{"formula": "aqueous oxidation of the Si-H bond of SiH2(CH3)-H (a cluster model of hydrogen-rich SiC or SiCO) by peracetic acid", "case": "with 3 extra water molecules treated explicitly, 1 mol L⁻¹ etchant, oxidation via a multistep mechanism", "xc": "ωB97M-V/C-PCM//B3LYP-D4", "remark": "this method missed its lab check", "Gibbs energy change ΔG for forming the prereaction complex from the separated reactants at 25 °C [kJ/mol]": 29.8, "free energy of the Si–O bond-forming transition state TS1 relative to the isolated reactants at 25 °C [kJ/mol]": 146.5, "free energy ΔG of the reaction intermediate referenced to infinitely separated reactants (adduct, 25 °C) [kJ/mol]": 131.6, "Gibbs energy at 25 °C of the second activated complex (formation of H–O, scission of Si–H and O–O, transfer of hydrogen) taking the separated reactants as zero [kJ/mol]": 155.4, "relative free energy of the product complex (PC) at 25 °C, with the sum of the isolated reactants set to zero [kJ/mol]": -403.8}
{"formula": "indium at the coincidence-lattice interface of iridium (111) with the titanium-terminated (111) face of TiN", "case": "one solute atom per 1.02 nm², with TiN strained 0.8% and 0.8% to fit a 16:13 surface-cell match at 13.9° rotation", "xc": "DFT (PBEsol)", "remark": "the same calculation in r2SCAN missed its lab check; an idealized interface, with no sites tried inside the TiN; the conductor would break within itself first", "effect of solute on work of separation, per solute atom, Rice-Wang (positive = cohesion-enhancing, negative = embrittling), TiN-side fracture surface carrying the solute [eV]": -0.79}
{"formula": "Au diffusion in Rh (bulk)", "xc": "r2SCAN meta-GGA", "remark": "this method missed its lab check", "activation energy of diffusion, E_a, with any defect formation energy included [eV]": 3.44}
{"formula": "gas-phase reaction WCl₅(C5H5N) → WCl₅ + C5H5N", "case": "py: pyridine", "xc": "r2SCAN-D4//ωB97X-D3(BJ)", "remark": "not checked against measurements", "bond dissociation energy at 0 K [eV]": 1.28}